HSE06@PBE predicts that SnGe₂SiO₈ (space group Pmmm, no. 47) (-2% strain applied along the [010] axis) has a calculated band gap of 3.11 eV. PW91 predicts that Ti5CN4 (space group I4/m) has a calculated band gap of 0.00 eV. LAK gives ilmenite-type MnGeO₃ (under an applied pressure of 20 GPa) a calculated band gap of 2.61 eV. PBE predicts that Ba₃ZrTi₂O₉ (space group Pmm2, no. 25) (strained +2.25% in shear between [100] and [010]) has a calculated band gap of 2.12 eV. HSE06@PBE predicts that Hf₃ZrO₈ (space group Amm2, no. 38) (biaxial ε∥ = +1.5%, (001) plane) has a calculated band gap of 6.11 eV. GW (G0W0@PBE) predicts that SnSi7 (space group P-43m) has a calculated band gap of 0.69 eV. PBE gives AlBN2 (space group P-6m2) a calculated band gap of 2.31 eV. PBE gives PdNi₃Si₄ (space group Pm, no. 6) (+2.25% equibiaxial strain in (100), other strain components zero) a calculated band gap of 0.00 eV. PBEsol gives SnGeO4 (space group Cmmm) (+1.5% uniaxial strain along [100]) a calculated band gap of 0.83 eV. PBEsol gives hexagonal La₂O₃ (space group P3̄m1, no. 164) (under an applied pressure of 3 GPa) a calculated band gap of 3.78 eV. As measured, La2O3 (hexagonal, P-3m1) at ambient pressure has a band gap of 5.8 eV. HSE06@PBE gives Mg₃Zn₅S₈ (space group Pm, no. 6) a calculated band gap of 3.50 eV. PBE+D3(BJ) predicts that Bi₃Te₂Se (space group P3m1, no. 156) (biaxial ε∥ = +1%, (0001) plane) has a calculated band gap of 0.00 eV.